Simulation summary

[r2SCAN+rVV10 with HSE06 band edges] Al1 Sb1 (space group F4̄3m), P substitutional on Al (P_Al) (remark: such peaks were too low in GaN): emission peak if radiative (electron capture at charge +1) = 0.85 eV
[HSE06-D3(BJ)//r2SCAN+rVV10] Ge(100) (2×1) reconstructed surface with every dimer atom capped by one H, reaction Ge-H* + GeCl4 → Ge-Cl* + GeHCl3, surface cell area 1.28 nm² (remark: r2SCAN+rVV10 missed its lab check on barriers): activation barrier (from the adsorbed state) = 1.19 eV, transition-state energy (relative to the separated reactants) = 0.66 eV
[LAK on r2SCAN geometries] amorphous 2:2:1 indium-gallium-zinc oxide, O atom (bonded to 3 In at 2.08 to 2.09 Å), defect-free, melt-quenched sample 2 (remark: such values missed their lab check; a learned potential made the glass): quadrupole coupling C_Q of ¹⁷O = 5.24 MHz
[r2SCAN meta-GGA] amorphous Ga₂O₃ (a-Ga₂O₃), O atom (neighbours Ga at 1.83 Å (which has 4 O), Ga at 1.92 Å (3 O), Ga at 2.04 Å (5 O), Ga at 2.29 Å (6 O); 2.67 Å from the defect) at an O vacancy (charge +1; the missing O was bonded to 3 Ga; nearest metals Ga at 1.9 Å, Ga at 2.4 Å, Ga at 3.0 Å, Ga at 3.2 Å and Ga at 3.7 Å) (remark: not checked against measurements; a learned potential made the glass; this form is never the stable one in HSE06): isotropic ¹⁷O hyperfine coupling = -72.8 MHz, principal ¹⁷O hyperfine value (smallest in size) = -59.7 MHz, principal ¹⁷O hyperfine value (middle in size) = -59.9 MHz, principal ¹⁷O hyperfine value (largest in size) = -98.9 MHz
[r2SCAN-D4/SMD//B3LYP-D4] the aqueous reaction H2O + Sb(OH)2(OSb(OH)2) → Sb(OH)3 + Sb(OH)3, undissociated molecules at 1 mol/L in pure water, no explicit solvent (remark: checked against only a few measurements): Gibbs energy of reaction at 25 °C = -6.8 kJ/mol
[r2SCAN meta-GGA] a-Ga-Zn-O (cation ratio Ga:Zn = 1:2), O atom (neighbours Zn at 1.98 Å (which has 4 O), Ga at 2.00 Å (3 O), Zn at 2.06 Å (4 O), Zn at 2.31 Å (4 O); 4.35 Å from the defect) at an O vacancy holding one H (charge 0; as H on metal; the missing O was bonded to 1 Ga and 3 Zn; nearest metals Zn at 1.7 Å, Zn at 1.9 Å, Zn at 2.3 Å, Ga at 2.7 Å and Zn at 3.3 Å) (remark: a learned potential made the glass; this form is never the stable one in HSE06): net s spin on the atom (in its PAW sphere) = 0.016 electrons, net p spin on the atom (in its PAW sphere) = 0.089 electrons
[harmonic transition-state theory on optB88-vdW//rev-vdW-DF2] reaction C2H5* → C2H4* + H* on Si-terminated ZrSi2(021) (axes c < a < b) (remark: the same calculation in rev-vdW-DF2 missed its lab check on barriers): log10 of the forward rate constant in s⁻¹ (200 °C) = -2.9, log10 of the forward rate constant in s⁻¹ (300 °C) = -0.1, log10 of the forward rate constant in s⁻¹ (400 °C) = 1.8, log10 of the backward rate constant in s⁻¹ (300 °C, per site at unit coverages) = 2.3
[DFT (PBEsol)] Pt (space group Fm3̄m), foreign Cu atom on the (111) crystal face, unreconstructed vicinal (332), close-packed B-type steps (triangular microfacet), terrace width 12.8 Å, one Cu per 8.3 Å of step length, Cu adatom at an hcp terrace site (remark: not checked against measurements; on a coarse k-mesh): energy above its best site as an adatom on the terrace = 0.04 eV
[DD-RSH-CAM] monoclinic ZrO₂ (space group P2₁/c), Pd substitutional on Zr (Pd_Zr) (remark: a further charge may be stable): highest stable charge = 0.00 e, lowest stable charge = -4 e
[ωB97X-D3(BJ)] gaseous Mn(EtCp), name: (ethylcyclopentadienyl)manganese: zero-point energy = 3.823 eV
[rev-vdW-DF2//r2SCAN+rVV10] initially bare wurtzite ZnO(10-10), after adsorbing 1.5 HF per nm², reaction HF(g) → HF(surface, split or whole), 1.34 nm² cell (remark: not checked against measurements): mean reaction energy (from zero up to this coverage) = -1.58 eV, mean reaction energy (from 0.7 per nm² up to this coverage) = -1.83 eV
[r2SCAN+rVV10] Pd_3 adsorbed on the (2×2) O(hcp)/Ru(0001) surface at 0.25 ML O coverage, most favorable adsorption geometry found, cluster unreacted with the surface (remark: this method missed its lab check; rests on an intact structure that is metastable against reacting with the surface; the slab's magnetism may be an artefact; this method wrongly makes the bulk metal magnetic): energy per atom relative to the bulk metal = 0.58 eV
[ωB97M-V//ωB97X-D3(BJ)] gaseous CFBr3, name: tribromofluoromethane: Br 4p share of the orbital emptied by vertical ionization = 100 %, root-mean-square radius of the orbital emptied by vertical ionization = 2.2 Å
[DFT (PBEsol)] Lu,Nb-codoped polar orthorhombic HfO₂ (Pca2₁) with 12.5% Lu and 12.5% Nb on the cation sites, zero external stress, random alloy modelled by one Hf₂₄Lu₄Nb₄O₆₄ SQS (remark: not checked against measurements): mean optical permittivity = 5.34
[HISS] single Cl-for-O substitution in an amorphous oxide with cation composition In:Ga:Zn = 2:3:1, O position with first-shell Ga at 1.94, 2.06 Å and In at 2.23, 2.37 Å in the undefected host, E_F at the CB minimum, (1/2)Cl₂ and (1/2)O₂ as energy references (remark: a learned potential made the glass; not checked against measurements; one site in one model; includes a lasting rearrangement of the glass): formation energy (charge -1) = 2.13 eV
[r2SCAN-D4//ωB97X-D3(BJ)] electron-impact dissociative attachment of CrO₂(OH)₂ gas forming CrO(OH)₂ and O⁻ (remark: not checked against measurements; the double hybrid and the other functionals disagree): thermochemical threshold energy at 0 K = 3.65 eV